{"formula": "low-cristobalite SiO2(101) (single-silanol coverage: 4.9 nm⁻²)", "case": "band of the bend of OH bonded to Si (mixed with the Si-O stretch of OH bonded to Si; one mode per cell) at the reacting site before the step O-MoCl4* + SiH4 → O-MoHCl3* + SiH3Cl (earlier: MoCl5 binds at O-H and loses Cl as HCl), lateral cell size 1.6 nm²", "xc": "rev-vdW-DF2", "remark": "such values missed their lab check in r2SCAN+rVV10", "harm. freq. [1/cm]": 877}